Simulation summary

Q: What does HSE06 ΔSCF on r²SCAN+rVV10 geometries give for a surface Al atom (bonded to 4 O and F, and to O of the adsorbate; 1.7 Å below the adsorbate-free surface's top heavy atom) beside intact adsorbed acetic acid on am-Al2O3 with a surface F concentration of 7.2 at./nm² (coverage 0.90 per nm²) (remark: its lab check passed, but had no case like this; one small patch, and a learned potential made the glass; the surface is metastable, as it has a lower form)?
A: The XPS chemical shift of Al 2p3/2 from the substrate component is 0.69 eV.